We ran r2SCAN on Ni2Ba2CsH11 [I4/mmm] and found that its occupation n_5p per Cs atom is 6.0, its centre of gravity of the occupied Cs 5p states with respect to the top of the valence band is -9.45 eV, its occupation n_5p per Ba atom is 6.0, its centre of gravity of the occupied Ba 5p states with respect to the top of the valence band is -13.53 eV, its occupation n_3d per Ni atom is 8.7 and its centre of gravity of the occupied Ni 3d states with respect to the top of the valence band is -2.78 eV.
When Al13Au9Ca4 [P-6m2] is calculated with r2SCAN, the DOS(EF) (with SOC) is 0.35 per eV per atom.
We ran r2SCAN on Cu2Pt8Rh3 [P-1] and found that its mean Bader effective charge QB of Rh is 0.17 e, its mean Bader effective charge QB of Pt is -0.17 e and its mean Bader effective charge QB of Cu is 0.41 e.
We ran r2SCAN on Pt6RhW2 [C2/m] and found that its ΔHf is -0.20 eV per atom.
We ran r2SCAN on Na2Li6PtO6 [R-3] and found that its ΔHf is -1.70 eV per atom.
When InHf6Mg [P4/mmm] is calculated with r2SCAN, the mean Bader effective charge QB of Mg is 1.48 e, the mean Bader effective charge QB of Hf is -0.03 e and the mean Bader effective charge QB of In is -1.29 e.
When Sn2Hf2Sc2C [I4/mmm] is calculated with r2SCAN, the size of the Hf NMR quadrupolar coupling CQ is 4902 MHz, the highest-frequency Hf NQR line is 1050 MHz, the EFG tensor eigenvalue Vzz for Sn is -5.22 ×10²¹ V/m², the Sn quadrupolar asymmetry parameter ηQ is 0.00, the EFG tensor eigenvalue Vzz for C is 1.28 ×10²¹ V/m² and the C quadrupolar asymmetry parameter ηQ is 0.00.
We ran r²SCAN+rVV10 on C13H15Cl2NO3Ru [P-1] and found that its mean Bader effective charge QB of N is -1.17 e, its mean Bader effective charge QB of H is 0.25 e, its mean Bader effective charge QB of Ru is 1.01 e, its mean Bader effective charge QB of C is 0.10 e, its mean Bader effective charge QB of O is -1.24 e and its mean Bader effective charge QB of Cl is -0.64 e.